Computed values

When the reaction Ir(MeCp)(cod)* → Ir(MeCp)* + cod* on Ir(111) precovered with 5.0 O per nm² (1.61 nm² cell, cod: 1,5-cyclooctadiene) is calculated with harmonic transition-state theory on RPBE//rev-vdW-DF2 (remark: the barrier may be too high, as the path starts above the reactants' lowest state; DFT didn't follow the whole path; may be too fast, as any rise to the separated fragments isn't counted), the log10 γ (reaction probability per gas-phase collision with the surface, no blocking by the layer, 300 °C) is -32.5.
When the reaction SiH* → H* + Si* on Si/Ti-terminated Ti5Si3(0001) is calculated with r2SCAN+rVV10//rev-vdW-DF2 (remark: the same calculation in rev-vdW-DF2 missed its lab check; run without spin, with rev-vdW-DF2's change with spin added; the program warned about an electronic state; the barrier may be too low, as DFT didn't follow the whole path), the forward activation barrier from the adsorbed reactant is 0.23 eV.
When diffusion of the pair of substitutional Al and a vacancy on Ta sites along the (10-13) twin boundary in WC-type TaN is calculated with r2SCAN (remark: not checked against measurements; not relaxed in its magnetic state), the defect segregation energy with respect to bulk TaN (negative = bound) is -2.85 eV.
We ran DD-PBE0 on HSE06 geometries on a B–Sc defect pair (B<sub>C</sub>–Sc<sub>Si</sub>) in 4H-SiC (4H polytype, charge -1, spin 1/2, on the hexagonal site of C and the quasi-cubic site of Si, about Cs symmetry, nucleus: C with 4 Si at 1.86 to 1.90 Å, 2.82 Å from the atom with the most spin, mean of 2 alike) and found that its isotropic ¹³C hyperfine coupling constant is 23.8 MHz, its dipolar ¹³C hyperfine coupling constant T (A∥ = a<sub>iso</sub> + 2T) is 4.41 MHz and its spin density integrated over the atom's Voronoi cell is 0.044 electrons.
When the H<sub>2</sub>* → 2H* step on Rh(111) precovered with methylcyclopentadienyl (MeCp) at 2.5 per nm² (1.57 nm² cell) is calculated with harmonic transition-state theory on RPBE//rev-vdW-DF2 (remark: no saddle, as the path falls straight to the products), the lg(k<sub>rev</sub>/s⁻¹) at 300 °C, site-normalised, unit coverages is 6.5.
We ran r2SCAN on a B–Hf defect pair (B<sub>Al</sub>–Hf<sub>Al</sub>) in wurtzite AlN (in its lowest form at each charge) (remark: the spin is unsure; not checked against measurements) and found that its lowest of the three principal elastic dipole components, charge -1, Fermi level pinned to the VBM (positive = lattice dilation) is -3.6 eV, its intermediate principal value of the force dipole tensor (elastic dipole, positive for dilation of the crystal) in the -1 charge state, E<sub>F</sub> at the valence band top is 8.2 eV and its elastic dipole tensor, max. principal value (q = -1, E<sub>F</sub> at VBM, > 0 for expansion) is 18.9 eV.
We ran HSE06 ΔSCF on r2SCAN geometries on Cd on In's site next to interstitial H in zinc-blende InP (F-43m) (charge 0, atom: P with 1 H at 1.41 Å and 3 In at 2.57 Å, 1.4 Å from the defect) (remark: such values missed their lab check, which had only other elements; one k-point can split like atoms by about 0.3 eV) and found that its binding-energy shift of the P 2p photoemission peak from its position in the defect-free material is 0.65 eV.
When an O atom (bonded to 2 In and 2 Zn; 2.94 Å from the defect) at an O vacancy with one H 2.2 Å away (charge -1; as H on metal; the missing O was bonded to 1 Ga and 2 Zn; the metals nearest to the vacant site are In at 1.6 Å, In at 1.8 Å, Ga at 2.5 Å, Zn at 2.6 Å and Zn at 3.2 Å) in a-InGaZnO (In:Ga:Zn = 2:1:3) is calculated with HSE06 on r2SCAN geometries (remark: such values missed their lab check; a learned potential made the glass; the structure isn't a minimum in HSE06; metals trap two of the electrons, and in HSE06 such forms are almost never as stable as charge +1; includes a lasting rearrangement of the glass), the C_Q(¹⁷O) is 2.12 MHz.
When Li on Ga's site next to a vacancy of O in β-Ga2O3 (C2/m) (charge +2, spin 1, on the Ga site with 4 O at a mean 1.84 Å and the O site with 3 Ga at a mean 1.91 Å, about Cs symmetry, nucleus: O with 3 Ga at 1.86 to 2.02 Å, 2.5 Å from the atom with the most spin, mean of 2 alike) is calculated with HSE06, the smallest-magnitude principal value of the ¹⁷O hyperfine tensor is -5.12 MHz, the ¹⁷O HFC principal value A<sub>ii</sub> (second largest in magnitude) is -5.24 MHz, the largest-magnitude principal value of the ¹⁷O hyperfine tensor is -45.7 MHz and the core contribution to the ¹⁷O Fermi contact term is 11.5 MHz.
We ran DD-PBE0 on HSE06 geometries on a Ge–vacancy defect pair (Ge<sub>La</sub>–V<sub>O</sub>) in hexagonal La<sub>2</sub>O<sub>3</sub> (charge 0, spin 1/2, on the O site with 4 La at a mean 2.39 Å, about Cs symmetry, nucleus: La with 6 O at 2.32 to 2.84 Å, 3.91 Å from the atom with the most spin) (remark: this charge is never the stable one; the isotropic part lacks core polarization) and found that its A<sub>iso</sub>(¹³⁹La) is 140 MHz and its anisotropic ¹³⁹La hyperfine coupling constant b (A∥ = a + 2b) is 8.05 MHz.
When the ligand transfer Cl* + Htfac → tfac* + HCl (tfac = trifluoroacetylacetonate), which hands tfac to a top Cu atom (originally bonded to 3 Cl) on CuCl(110) (1.60 nm² cell) is calculated with rev-vdW-DF2//r2SCAN+rVV10 (remark: not checked against measurements; the whole slab distorted, so it may not be the real surface), the adsorption energy of the reactant in the initial state, negative when bound is -0.58 eV, the overall reaction energy, separated reactants to separated products is 0.79 eV, the reaction energy to the adsorbed products, referenced to the separated reactants, excluding desorption is 1.31 eV and the energy of the separated products relative to the separated reactants, in the most stable surface configuration found is 0.71 eV.
We ran r2SCAN on InSb (F-43m) with C on 3.12% of the Sb sites (4.5×10²⁰ cm⁻³) (periodic array of neutral dopants, at the undoped r2SCAN+rVV10 lattice, no spin-orbit coupling) (remark: the same calculation in HSE06 missed its lab check) and found that its calculated host band gap change from the same number of free holes alone (jellium countercharge, no dopant atoms) is 0.004 eV, its increase in the absorption threshold energy on adding the same number of holes to the undoped host in jellium is 0.407 eV, its optical mass m<sub>opt</sub> with the acceptors replaced by host atoms and jellium at the same hole count is 0.377 m_0 and its unscreened Drude plasma frequency of the pure host with equivalent jellium-compensated hole doping is 1.28 eV.
When substitutional Sr on the Si site (Sr<sub>Si</sub>) in β-Si<sub>3</sub>N<sub>4</sub> (No. 176) (charge -2, Sr relaxed off the site, like an interstitial beside a vacancy, no free-carrier scattering, 1e20 defects/cm³, averaged over directions) is calculated with HSE06 (partly with r2SCAN force constants) + T-matrix and Boltzmann transport (remark: the same calculation in r2SCAN missed its lab check on dopants that give free carriers; the defect's scattering is probably a little low; this method makes the pure crystal's conductivity far too high), the lattice contribution to thermal conductivity at 300 K including boundary scattering with L<sub>b</sub> = 20 nm is 15.2 W/(m·K), the lattice contribution to thermal conductivity at 300 K including boundary scattering with L<sub>b</sub> = 100 nm is 26.2 W/(m·K) and the lattice contribution to thermal conductivity at 300 K including boundary scattering with L<sub>b</sub> = 1000 nm is 40.0 W/(m·K).
We ran r2SCAN on an O atom (bonded to 4 In; 2.99 Å from the defect) at an O vacancy (charge +2; the missing O was bonded to 4 In; nearest metals In at 2.1 Å, In at 2.3 Å, In at 2.6 Å, In at 2.7 Å and In at 3.3 Å) in a-In<sub>2</sub>O<sub>3</sub> (remark: such values missed their lab check; a learned potential made the glass) and found that its C_Q(¹⁷O) is -2.60 MHz and its quadrupolar asymmetry parameter η<sub>Q</sub> is 0.31.
We ran LDA on In/La co-substituted wurtzite AlN with cation-site fractions of 8.33% In and 8.33% La (stress-free, one quasi-random Al40In4La4N48 cell, uniform polarization reversal through the layered hexagonal structure) (remark: the same calculation in r2SCAN+rVV10 missed its lab check; real films switch at far lower fields) and found that its forward intrinsic coercive field (maximum-slope estimate from the switching path) is 30.7 MV/cm and its intrinsic switching field from the maximum slope of the energy path, backward is 29.9 MV/cm.
We ran harmonic transition-state theory on r2SCAN+rVV10//rev-vdW-DF2 on the reaction Zr(CH3O)(MeCp)2(CH3)* → Zr(cyclo[C(CH2)CHCHCHCH])(CH3O)(MeCp)(CH3)* + H* on Al-terminated D023-ZrAl3(110) (remark: the same calculation in rev-vdW-DF2 missed its lab check on barriers) and found that its log10 of the forward rate constant in s⁻¹ at 200 °C is -3.0, its log10 of the forward rate constant in s⁻¹ at 300 °C is -0.3, its log10 of the forward rate constant in s⁻¹ at 400 °C is 1.7, its lg(k<sub>rev</sub>/s⁻¹) at 300 °C, site-normalised, unit coverages is -1.0 and its log10 of the reaction probability per gas-surface collision at 300 °C is -8.5.
We ran ωB97M-V//ωB97X-D3(BJ) on the gas-phase dissociative electron attachment e⁻ + GaCl2(hmds) → GaCl(hmds)⁻ + Cl (hmds: bis(trimethylsilyl)amido) (remark: not checked against measurements) and found that its thermodynamic threshold (T = 0 K) is 1.64 eV.
When a La–N defect pair (La<sub>Zr</sub>–N<sub>O</sub>) in zircon-type ZrSiO<sub>4</sub> (charge +1, spin 1/2, about C1 symmetry, nucleus: Si with 3 O at 1.59 to 1.60 Å and 1 N at 1.81 Å, 1.81 Å from the atom with the most spin) is calculated with PBEsol on HSE06 geometries (remark: a lower, rearranged state exists), the spin density integrated over the atom's Voronoi cell is 0.007 electrons.
We ran r2SCAN on a F–O defect pair (F<sub>i</sub>–O<sub>i</sub>) in diamond-cubic Ge (No. 227) (at the measured lattice, charge +1, Cs symmetry, atom: the defect's F, with 2 Ge as neighbours) and found that its Ge-F-Ge angle is 125 °.
When the reaction Al(CH3)2Cl* → Al(CH3)Cl* + CH3* on Al-terminated γ-TiAl(110) precovered with 6.6 I per nm² (1.37 nm² cell) is calculated with optB88-vdW//rev-vdW-DF2 (remark: the same calculation in rev-vdW-DF2 missed its lab check on clean surfaces' barriers; the saddle has no imaginary mode on a rigid slab; the surface itself rearranges; the layer rearranges into a higher form than its reference, and a lower one may exist; may include a further rebuilding of the surface; it binds differently on the clean surface), the transition-state energy relative to that on the clean surface, both referenced to the gas phase is 2.64 eV.
We ran r2SCAN+rVV10 on an SnS-type monolayer of PbSnSSe (Sn and S above, Pb and Se below) (uniform polarization reversal at fixed lattice, s is the path length over all atoms) (remark: not checked against measurements) and found that its energy change from the start of the path to s = 0.85 Å is 24.9 meV per 4-atom cell, its energy change from the start of the path to s = 0.94 Å is 7.3 meV per 4-atom cell and its energy change from the start of the path to s = 1.04 Å is 0.0 meV per 4-atom cell.
When an O atom (bonded to 4 In at 2.17 to 2.43 Å) in amorphous In-Zn oxide (In:Zn = 5:1) (defect-free, quenched sample 6) is calculated with HSE06 on r2SCAN geometries (remark: such values missed their lab check; a learned potential made the glass), the C_Q(¹⁷O) is 2.94 MHz.
When Hf on Al's site next to Mg on Al's site in α-Al2O3 (R-3c) (charge +1, spin 1/2, about C1 symmetry, nucleus: Al with 6 O at 1.85 to 1.96 Å, 1.94 Å from the atom with the most spin) is calculated with PBEsol on HSE06 geometries, the e²qQ/h of ²⁷Al is 3.05 MHz and the spin density integrated over the atom's Voronoi cell is -0.003 electrons.
When H transfer from adsorbed CH<sub>3</sub>CH(CH<sub>3</sub>)NCH to the Ni/Si-terminated NiSi(010) surface (unit cell with b < a < c) to give CH<sub>3</sub>C(CH<sub>3</sub>)NCH* and H* is calculated with RPBE//rev-vdW-DF2, the forward activation barrier from the adsorbed reactant is 0.83 eV.
We ran r2SCAN on migration of the S interstitial in wurtzite ZnO (No. 186) (path: the lowest for long-range travel within one plane, charge +2) (remark: not checked against measurements) and found that its E<sub>m</sub> is 0.86 eV.
When substitutional Pt on the Ga site (Pt<sub>Ga</sub>) in zinc-blende GaAs (charge +1, spin 1, about Cs symmetry, nucleus: As with 4 Ga at 2.45 to 2.46 Å, 6.16 Å from the atom with the most spin, mean of 2 alike) is calculated with r2SCAN on HSE06 geometries (remark: the ground state is unsure; sensitive to the k-mesh; rough, as it's sensitive to the k-mesh), the quadrupole coupling constant e²qQ/h of ⁷⁵As is 9.14 MHz.
When gaseous Zr(OH) (name: hydroxozirconium) is calculated with binary-encounter-Bethe (BEB) theory on G0W0 levels//ωB97X-D3(BJ) (remark: not checked against measurements), the total ionization cross section at an incident electron energy of 8 eV is 1.39 Å², the total ionization cross section at an incident electron energy of 10 eV is 2.88 Å², the total ionization cross section at an incident electron energy of 12 eV is 4.01 Å², the total ionization cross section at an incident electron energy of 15 eV is 5.41 Å², the total ionization cross section at an incident electron energy of 20 eV is 7.04 Å² and the total ionization cross section at an incident electron energy of 30 eV is 8.55 Å².
When a V_O defect in the vicinity of the interface between a-Al<sub>2</sub>O<sub>3</sub> and the (11-20) surface of ZnO (5.3 Å into the amorphous Al2O3 from interface 1, total charge 0, reaction: the O vacancy + H2 → 2 H on its cations) is calculated with HSE06 (remark: one path at one site in one model; not checked against measurements), the E<sub>IS</sub> relative to neutral site + H<sub>2</sub>(g) is 0.45 eV, the relative energy of the transition state (zero: separated neutral site and H<sub>2</sub> gas molecule) is 1.21 eV and the energy of the final state with respect to the neutral site plus free H<sub>2</sub> is -0.60 eV.
We ran RPBE on a silicon dangling bond back-bonded to three carbon atoms near the interface of SiO<sub>2</sub> with the (1-100) face of 4H-SiC (0.2 Å into the 4H-SiC from interface 1, total charge 0, reaction: Si• + HF → Si-F + H) (remark: one path at one site in one model; the released atom ends up bonded, not free; not checked against measurements) and found that its relative energy of the initial state (zero: separated neutral dangling bond and HF gas molecule) is -0.11 eV.
When the band of the antisymmetric Mo-Cl stretch of Cl bonded to Mo (the higher in wavenumber of 2 such; one mode per cell) at the reacting site before the step O-MoCl4* + AlMe3 → O-MoMeCl3* + AlMe2Cl (earlier: MoCl5 binds at O-H and loses Cl as HCl) on alpha-cristobalite SiO<sub>2</sub> (101) surface carrying 4.9 × 10¹⁴ single silanols/cm² (1.6 nm² cell) is calculated with PBEsol, the avg. bond length (stretching bonds) is 2.236 Å.
We ran r2SCAN on a Mo–H defect pair (Mo<sub>W</sub>–H<sub>i</sub>) in 2H-WSe<sub>2</sub> (No. 194) (2H polytype, at the measured lattice, charge +1, Cs symmetry, local vibrational mode: the 2nd highest of 3 found about its light atoms) and found that its fraction of the mode's kinetic energy localized on the defect's H atom is 1 and its angle of the mode eigenvector to the crystallographic c axis at the defect's hydrogen atom is 90 °.
When a free-standing (-111) film of 6 cation layers cut from monoclinic (P21/c) ZrO2 (bare, doped with 1 Sn for Zr per 44 Å² cell, dopants in the outermost cation layer) is calculated with r2SCAN on r2SCAN+rVV10 geometries (remark: not checked against measurements), the solution energy (taking up rutile SnO2 and giving off monoclinic ZrO2) is 0.241 eV per Sn and the change in vacuum-level offset upon doping (face nearer the dopants minus far face) is 0.06 eV.